Relaxed structures from a DFT study of atomic I adsorbed on Si-terminated IrSi(011) (axes b < a < c) precovered with 8.9 Cl per nm²

They can include metastable forms and reference structures, such as a clean host or a free molecule. Learned potentials proposed many of the starting structures, and made any amorphous part.

A slab (Cl14IIr48Si48), relaxed in rev-vdW-DF2 with the first 48 atoms held:
111
Lattice="13.176 0 0 -5.5698 11.9409 0 0 0 22.5" pbc="T T F"
Si 6.923 2.416 6
Si -0.296 2.818 6
Si 2.237 5.401 6
Si 8.194 5.803 6
Si -2.449 8.386 6
Si 3.507 8.788 6
Si 6.04 11.371 6
Si -1.179 11.774 6
Ir 0.398 0.6 6.788
Ir 4.62 2.107 6.788
Ir 8.888 3.585 6.788
Ir -0.066 5.092 6.788
Ir 4.201 6.571 6.788
Ir 8.423 8.078 6.788
Ir -0.485 9.556 6.788
Ir 3.737 11.063 6.788
Ir 6.696 0.194 7.05
Ir 10.963 1.672 7.05
Ir 2.009 3.179 7.05
Ir 6.277 4.657 7.05
Ir -2.677 6.164 7.05
Ir 1.59 7.643 7.05
Ir 5.812 9.15 7.05
Ir -3.096 10.628 7.05
Si 2.703 0.961 7.837
Si 8.66 1.364 7.837
Si 11.193 3.947 7.837
Si 3.973 4.349 7.837
Si 6.506 6.932 7.837
Si -0.713 7.334 7.837
Si 1.82 9.917 7.837
Si 7.777 10.319 7.837
Si 12.434 0.724 8.916
Si 5.215 1.126 8.916
Si 7.747 3.709 8.916
Si 0.528 4.111 8.916
Si 3.061 6.694 8.916
Si 9.018 7.096 8.916
Si -1.625 9.68 8.916
Si 4.331 10.082 8.916
Ir 10.131 0.415 9.704
Ir 1.222 1.894 9.704
Ir 5.444 3.401 9.704
Ir 9.712 4.879 9.704
Ir 0.758 6.386 9.704
Ir 5.025 7.864 9.704
Ir -3.929 9.371 9.704
Ir 0.339 10.849 9.704
Ir 3.321 -0.001 9.891
Ir -1.839 7.48 9.945
Ir 7.53 1.522 9.964
Ir -1.362 2.993 9.986
Ir 2.847 4.491 9.96
Ir 7.118 5.974 9.995
Ir 2.452 8.98 10.03
Ir 6.643 10.477 9.998
Si -1.169 5.284 10.74
Si 7.311 8.275 10.749
Si -4.512 11.602 10.73
Si 3.514 2.268 10.759
Si 9.531 2.648 10.759
Si 4.831 5.635 10.783
Si 0.164 8.611 10.757
Si 2.614 11.277 10.762
Si 0.144 2.054 11.83
Si 6.062 2.5 11.826
Si 8.614 5.048 11.819
Si 1.414 5.482 11.821
Si 5.178 11.412 11.841
Si 3.98 8.055 11.858
Si -3.277 8.482 11.858
Si -0.761 11.032 11.858
Ir -2.593 6.251 12.53
Ir -3.064 10.769 12.496
Ir 6.759 0.299 12.583
Ir 11.009 1.735 12.597
Ir 2.08 3.276 12.568
Ir 6.336 4.737 12.611
Ir 1.655 7.718 12.64
Ir -0.989 8.806 12.743
Ir 5.918 9.233 12.672
Ir 4.147 1.357 12.834
Ir 8.413 2.845 12.812
Ir -0.539 4.297 12.78
Ir 7.963 7.274 12.764
Ir 3.238 10.263 12.815
Ir 7.52 11.785 12.803
Ir 3.757 5.842 12.866
Si -0.394 6.594 13.613
Si 8.25 9.592 13.631
Si 8.959 0.638 13.661
Si 1.951 0.867 13.693
Si 4.283 3.625 13.695
Si 10.418 3.909 13.667
Si 5.758 6.912 13.719
Si 0.964 9.881 13.672
Cl 5.529 0.627 14.71
Cl 11.891 0.822 14.704
Cl 0.849 3.604 14.685
Cl 7.163 3.754 14.718
Cl 9.354 6.556 14.653
Cl 2.456 6.727 14.744
I 4.632 9.614 15.03
Cl 8.805 0.748 15.734
Cl 10.517 3.813 15.732
Cl -0.604 6.694 15.669
Cl 8.411 9.537 15.694
Cl 0.946 9.785 15.748
Cl 2.009 0.809 15.756
Cl 4.143 3.638 15.761
Cl 5.968 6.678 15.785

A slab (Cl14IIr48Si48), relaxed in rev-vdW-DF2 with the first 48 atoms held:
111
Lattice="13.176 0 0 -5.5698 11.9409 0 0 0 22.5" pbc="T T F"
Si 6.923 2.416 6
Si -0.296 2.818 6
Si 2.237 5.401 6
Si 8.194 5.803 6
Si -2.449 8.386 6
Si 3.507 8.788 6
Si 6.04 11.371 6
Si -1.179 11.774 6
Ir 0.398 0.6 6.788
Ir 4.62 2.107 6.788
Ir 8.888 3.585 6.788
Ir -0.066 5.092 6.788
Ir 4.201 6.571 6.788
Ir 8.423 8.078 6.788
Ir -0.485 9.556 6.788
Ir 3.737 11.063 6.788
Ir 6.696 0.194 7.05
Ir 10.963 1.672 7.05
Ir 2.009 3.179 7.05
Ir 6.277 4.657 7.05
Ir -2.677 6.164 7.05
Ir 1.59 7.643 7.05
Ir 5.812 9.15 7.05
Ir -3.096 10.628 7.05
Si 2.703 0.961 7.837
Si 8.66 1.364 7.837
Si 11.193 3.947 7.837
Si 3.973 4.349 7.837
Si 6.506 6.932 7.837
Si -0.713 7.334 7.837
Si 1.82 9.917 7.837
Si 7.777 10.319 7.837
Si 12.434 0.724 8.916
Si 5.215 1.126 8.916
Si 7.747 3.709 8.916
Si 0.528 4.111 8.916
Si 3.061 6.694 8.916
Si 9.018 7.096 8.916
Si -1.625 9.68 8.916
Si 4.331 10.082 8.916
Ir 10.131 0.415 9.704
Ir 1.222 1.894 9.704
Ir 5.444 3.401 9.704
Ir 9.712 4.879 9.704
Ir 0.758 6.386 9.704
Ir 5.025 7.864 9.704
Ir -3.929 9.371 9.704
Ir 0.339 10.849 9.704
Ir 2.428 8.954 9.946
Ir 6.657 10.489 9.915
Ir 3.321 0.016 9.989
Ir 7.529 1.517 9.97
Ir -1.375 2.979 9.965
Ir 2.851 4.516 10.008
Ir 7.138 5.983 10.007
Ir -1.843 7.484 9.974
Si 4.866 5.65 10.749
Si 7.282 8.293 10.734
Si 0.151 8.628 10.746
Si 3.498 2.309 10.758
Si 9.525 2.643 10.774
Si -1.187 5.267 10.771
Si 2.62 11.245 10.756
Si -4.539 11.613 10.753
Si 0.121 2.059 11.835
Si 6.077 2.522 11.835
Si 8.622 5.042 11.836
Si 1.36 5.461 11.828
Si -3.321 8.455 11.825
Si -0.755 11.038 11.822
Si 3.946 8.08 11.862
Si 5.196 11.441 11.868
Ir 1.639 7.753 12.544
Ir 5.921 9.227 12.526
Ir 6.755 0.294 12.587
Ir 11.016 1.774 12.62
Ir 2.048 3.248 12.613
Ir 6.321 4.769 12.641
Ir -2.618 6.25 12.596
Ir -3.044 10.709 12.585
Ir 3.653 5.794 12.744
Ir 4.142 1.344 12.792
Ir 8.409 2.838 12.84
Ir -0.539 4.35 12.842
Ir 7.94 7.283 12.773
Ir -0.981 8.804 12.801
Ir 3.277 10.304 12.764
Ir 7.511 11.761 12.829
Si 5.649 7.028 13.622
Si 1.029 9.896 13.623
Si 8.969 0.593 13.709
Si 1.918 0.925 13.672
Si 4.288 3.635 13.659
Si 10.403 3.93 13.698
Si -0.412 6.62 13.682
Si 8.03 9.565 13.686
Cl 5.513 0.633 14.691
Cl 0.845 3.609 14.736
Cl 7.169 3.829 14.74
Cl 9.3 6.62 14.688
Cl 2.46 6.765 14.658
Cl -2.202 9.759 14.699
I 11.803 0.662 15.011
Cl 2.088 0.82 15.742
Cl 4.159 3.688 15.723
Cl -0.536 6.664 15.748
Cl 5.576 7.093 15.685
Cl 1.204 9.765 15.68
Cl 8.62 0.701 15.775
Cl 10.444 3.876 15.775
Cl 7.999 9.53 15.762

A slab (Cl14Ir48Si48), relaxed in rev-vdW-DF2 with the first 48 atoms held:
110
Lattice="13.176 0 0 -5.5698 11.9409 0 0 0 22.5" pbc="T T F"
Si 6.923 2.416 6
Si -0.296 2.818 6
Si 2.237 5.401 6
Si 8.194 5.803 6
Si -2.449 8.386 6
Si 3.507 8.788 6
Si 6.04 11.371 6
Si -1.179 11.774 6
Ir 0.398 0.6 6.788
Ir 4.62 2.107 6.788
Ir 8.888 3.585 6.788
Ir -0.066 5.092 6.788
Ir 4.201 6.571 6.788
Ir 8.423 8.078 6.788
Ir -0.485 9.556 6.788
Ir 3.737 11.063 6.788
Ir 6.696 0.194 7.05
Ir 10.963 1.672 7.05
Ir 2.009 3.179 7.05
Ir 6.277 4.657 7.05
Ir -2.677 6.164 7.05
Ir 1.59 7.643 7.05
Ir 5.812 9.15 7.05
Ir -3.096 10.628 7.05
Si 2.703 0.961 7.837
Si 8.66 1.364 7.837
Si 11.193 3.947 7.837
Si 3.973 4.349 7.837
Si 6.506 6.932 7.837
Si -0.713 7.334 7.837
Si 1.82 9.917 7.837
Si 7.777 10.319 7.837
Si 12.434 0.724 8.916
Si 5.215 1.126 8.916
Si 7.747 3.709 8.916
Si 0.528 4.111 8.916
Si 3.061 6.694 8.916
Si 9.018 7.096 8.916
Si -1.625 9.68 8.916
Si 4.331 10.082 8.916
Ir 10.131 0.415 9.704
Ir 1.222 1.894 9.704
Ir 5.444 3.401 9.704
Ir 9.712 4.879 9.704
Ir 0.758 6.386 9.704
Ir 5.025 7.864 9.704
Ir -3.929 9.371 9.704
Ir 0.339 10.849 9.704
Ir 3.313 0.001 9.895
Ir -1.842 7.476 9.944
Ir 2.433 8.957 9.95
Ir 6.634 10.474 9.892
Ir 7.531 1.519 9.965
Ir -1.371 2.984 9.962
Ir 2.853 4.494 9.982
Ir 7.132 5.981 10.025
Si 7.287 8.301 10.737
Si 0.153 8.625 10.74
Si -4.562 11.607 10.731
Si 3.516 2.268 10.778
Si 9.527 2.642 10.787
Si -1.165 5.267 10.758
Si 4.85 5.644 10.775
Si 2.615 11.251 10.759
Si 0.161 2.084 11.833
Si 6.086 2.546 11.841
Si 8.616 5.04 11.835
Si 1.42 5.48 11.822
Si 3.995 8.113 11.875
Si -3.279 8.487 11.859
Si -0.763 11.074 11.855
Si 5.213 11.442 11.868
Ir -2.59 6.255 12.537
Ir -3.068 10.783 12.477
Ir 6.773 0.319 12.595
Ir 11.042 1.775 12.591
Ir 2.09 3.289 12.599
Ir 1.658 7.769 12.558
Ir 5.993 9.274 12.569
Ir 6.336 4.769 12.69
Ir -0.988 8.836 12.735
Ir -0.513 4.355 12.833
Ir 3.726 5.854 12.813
Ir 7.965 7.27 12.757
Ir 3.283 10.303 12.758
Ir 4.163 1.39 12.862
Ir 8.439 2.855 12.868
Ir 7.564 11.826 12.857
Si -0.393 6.642 13.626
Si 8.213 9.603 13.629
Si 0.989 9.915 13.618
Si 9 0.599 13.679
Si 1.978 0.888 13.73
Si 4.306 3.67 13.71
Si 10.442 3.921 13.704
Si 5.697 7.066 13.655
Cl 5.561 0.648 14.726
Cl 11.864 0.768 14.718
Cl 0.861 3.598 14.722
Cl 9.333 6.574 14.651
Cl 2.455 6.805 14.687
Cl 7.194 3.813 14.778
Cl 8.891 0.579 15.747
Cl -0.603 6.781 15.68
Cl 5.645 7.225 15.713
Cl 8.414 9.551 15.683
Cl 1.157 9.788 15.676
Cl 2.067 0.81 15.792
Cl 4.163 3.73 15.774
Cl 10.536 3.826 15.77
